Simulation summary

With GGA-PBEsol, we obtain for Hf2ZrTiN4 (P2/m) (-2% biaxial strain in the (001) plane) a unit-cell edge length a of 5.343 angstrom, a b-axis length of 3.094 angstrom, a unit-cell parameter c of 5.528 angstrom, a mass density of 10.60 g cm⁻³, a mean distance to the closest neighbouring atom of 2.196 angstrom and a shortest Hf nearest-neighbour distance of 2.194 angstrom. With SCAN, we obtain for tetragonal AlB<sub>3</sub>N<sub>4</sub> (P-4m2) (-3% (110) biaxial strain) a hole effective mass m<sub>h</sub>* harmonically averaged over directions of 0.774 m_0, an E<sub>strain</sub> of 28.55 meV/atom and a mean biaxial stress (tension positive) of -22.94 GPa. Calculations on trigonal Ge<sub>2</sub>Sc<sub>2</sub>Te<sub>5</sub> (P3m1) with PET-OMat-S (machine-learned potential) (remark: doubtful: it includes the strain energy of another functional's geometry) yield a formation enthalpy of -0.67 eV atom⁻¹. Calculations on trigonal InAl<sub>2</sub>P<sub>3</sub> (P3m1) (at p = 8 GPa) with GGA-PBEsol yield an average electron effective mass of 0.33 m_0. With GGA-PBE, we obtain for NaCo3B (P6/mmm) a formation enthalpy of 0.25 eV atom⁻¹. With PET-MAD-S 1.6 (machine-learned potential), we obtain for monoclinic AgZn<sub>2</sub>InSe<sub>4</sub> (Pm) a bulk modulus of 52 GPa. Calculations on monoclinic GeSi<sub>2</sub>O<sub>6</sub> (C2) (+0.8% (001) biaxial strain) with GGA-PBEsol yield an average electron effective mass of 0.54 m_0. Calculations on rhombohedral Cr<sub>3</sub>AsO<sub>7</sub> (R3m) with PBE+U yield a unit-cell edge length a of 8.191 angstrom and a unit-cell parameter c of 7.188 angstrom.